Calculated properties

Crystal; Space group; System; Functional; Remark; Substitution energy [eV]
Mg2AgInSe4; I-42m; Si on the In site (Si_In), substituted fraction x = 1/5; r²SCAN; -; 2.22
rutile-type ruthenium dioxide; -; C on the O site (C_O), substituted fraction x = 1/16; MS2; doubtful: it includes the strain energy of another functional's geometry; 4.78